Computed values

Task: estimate the rev-vdW-DF2 result for CH₄* dissociation to CH₃* + H* on C/Mo(321) with 5.4 C atoms/nm² (cell cross-section 1.11 nm^2) (remark: this method missed its lab check on clean surfaces' barriers; the layer has a lower arrangement that the search missed; the surface itself rearranges; counts from the reactant's rearranged layer; any barrier to entering the layer is left out).
Answer: transition-state energy relative to the gas-phase reactant -0.02 eV